DFT results

| crystal | space group | system | method | remark | result |
|---|---|---|---|---|---|
| Cs2Al2O(PO4)2 | #2 | - | r²SCAN | - | elastic constant (C45) -0.7 GPa; elastic constant (C46) -1.0 GPa; elastic constant (C56) -6.1 GPa |
| Mg2NiNb2O8 | C2/c | - | r2SCAN+U | - | nearest neighbours (Nb–O) 1.82 Å; nearest neighbours (Mg–O) 1.97 Å; nearest neighbours (Ni–O) 2.05 Å |
| Ca2FeTeO6 | P-1 | - | HSE | - | sizes of the largest moments within atomic spheres (Fe) 3.41 μB |
| NiCuSi | #11 | - | r²SCAN | - | formation energy -0.2 eV/atom |
| TiMn4Ga | #12 | - | r²SCAN | - | field gradient Vzz (Ti) 2.11 ×10²¹ V/m²; field gradient's asymmetry (Ti) 0.08; quadrupole coupling size (Ti) 12.6 MHz; highest NQR line (Ti) 2.70 MHz; field gradient Vzz (Ga) -2.62 ×10²¹ V/m²; field gradient's asymmetry (Ga) 0.62 |
| Ti5MoBi2 | I4/mmm | - | r²SCAN | - | magnetic moment 0.0 μB/atom |
| YbCuGe | #194 | - | r²SCAN | - | sizes of spin moments (with spin-orbit coupling, Yb) 0.23 μB |
| BaLaNiSe3 | #63 | - | r2SCAN+rVV10 | - | magnetic moment 0.0 μB/atom |
| ZrCu2Cd | Fm-3m | - | r²SCAN | - | interband ε2 (0.5 eV) 23; interband ε2 (0.75 eV) 34; interband ε2 (1 eV) 30; interband ε2 (1.25 eV) 24; interband ε2 (1.5 eV) 19; interband ε2 (2 eV) 9.6 |
| baddeleyite-type tantalum oxide nitride | - | - | r²SCAN | - | distance to the next valence band 0.00 eV |
| RaHg4 | #139 | - | r²SCAN | - | field gradient Vzz (Ra) -9.05 ×10²¹ V/m²; field gradient's asymmetry (Ra) 0.00 |
| Mn5GaS8 | F-43m | - | r²SCAN | metallic, and in good metals electrons carry most of the heat | bulk over shear modulus 4.00; longitudinal sound speed 5.16 km/s; transverse sound speed 2.23 km/s; mean sound speed 2.52 km/s; Debye temperature 282 K; minimum lattice thermal conductivity 0.76 W/(m K) |
| Mn3Se2S2 | #2 | - | r²SCAN | - | elastic constant (C45) -1.5 GPa; elastic constant (C46) 5.4 GPa; elastic constant (C56) 0.2 GPa |
| Fe4Rh15Cu | #123 | - | r²SCAN | - | magnetic moment 0.0 μB/atom |
| Sc2Zn2Sn | #127 | - | r²SCAN | - | states at the Fermi level 0.36 per eV per atom |
| CoAsO4 | C2/m | - | r2SCAN+U+rVV10 | - | gap slope with pressure -12.5 meV/GPa; calculated gap slope with log volume 0.52 eV; calculated least direct gap slope with log volume 0.02 eV; hydrostatic bulk modulus 42.0 GPa |
| Cs2AmTe3O12 | #166 | - | r2SCAN shifted to the HSE06 gap | - | onset of direct absorption at 1 per μm 3.27 eV; calculated onset above band gap 0.05 eV; onset of direct absorption at 10 per μm 4.48 eV; direct absorption at 589 nm 0.00 per μm; efficiency of an ideal solar cell 0.5 μm thick by direct absorption 2.1 % |
| Sr4Se3 | #166 | - | r2SCAN+rVV10 | - | electrons outside the atoms per formula unit 0.76 |
| CaPd2Au | #123 | - | r²SCAN | - | nearest neighbours (Ca–Pd) 2.90 Å; nearest neighbours (Pd–Au) 2.90 Å |
| Ba5In2Al3Sn | #187 | - | r²SCAN | - | shear modulus 17.2 GPa; Young's modulus 43.5 GPa; Poisson ratio 0.26; density 4.97 g/cm³; hydrostatic bulk modulus 30.5 GPa; universal anisotropy index 0.15 |
| MnGe6Se8 | R-3 | - | r2SCAN+rVV10 | - | calculated least direct gap 0.16 eV |
| Cu5SnO4(BO3)2 | #14 | - | r2SCAN shifted to the HSE06 gap | - | refractive index at 589 nm (at 10° from a) 1.93; refractive index at 589 nm (along b) 2.15; refractive index at 589 nm (at 14° from c) 2.15 |
| Mg6GaSn5 | P2/m | 119Sn Mössbauer spectrum | r²SCAN | - | mean isomer shift against CaSnO3 or SnO2 2.42 mm/s |
| InGaAs2 | I-42d | - | r2SCAN+rVV10 | - | electrons per atom (filled shells, In 5s) 1.0; band centre from the valence band top (filled shells, In 5s) -5.86 eV; electrons per atom (filled shells, In 5p) 1.7; electrons per atom (filled shells, Ga 4s) 1.1; band centre from the valence band top (filled shells, Ga 4s) -7.04 eV; electrons per atom (filled shells, Ga 4p) 1.8 |
| Ba5(BO3)3Br | #20 | - | r²SCAN | - | bulk over shear modulus 3.05; longitudinal sound speed 4.34 km/s; transverse sound speed 2.07 km/s; mean sound speed 2.33 km/s; Debye temperature 267 K; minimum lattice thermal conductivity 0.70 W/(m K) |
| Zr5Ge3B | #193 | - | r²SCAN | - | plasma frequency 2.79 eV; rms Fermi velocity 2.93 ×10⁵ m/s; resistivity times mean free path 20.3 ×10⁻¹⁶ Ω m²; lowest plasma frequency 2.00 eV; highest plasma frequency 3.91 eV; resistivity times mean free path along best axis 11.1 ×10⁻¹⁶ Ω m² |
| HoYCu2O4 | #164 | - | r²SCAN | - | electron mass (in the ab plane) 0.78 m_e; electron mass (along c) 0.87 m_e |
| La2NiGe | P21/m | - | r²SCAN | - | reflectance (450 nm) 48 %; reflectance (550 nm) 49 %; reflectance (633 nm) 47 %; reflectance (650 nm) 47 % |
| RhPdGa2 | #12 | - | r²SCAN | - | states at the Fermi level 0.34 per eV per atom |
| CaCr2HfO6 | #146 | - | r2SCAN+U | - | formation energy -3.0 eV/atom |
| Au14InSn | #123 | - | r²SCAN | - | absorption of a small sphere in water (400 to 700 nm) 26 μm²/μm³; absorption of a small sphere in water (700 to 1350 nm) 2.0 μm²/μm³ |
| YMgAl4 | Immm | - | r²SCAN | - | colour CIELAB (L*) 84; colour CIELAB (a*) 1; colour CIELAB (b*) 0.00; colour CIELAB (C*) 1 |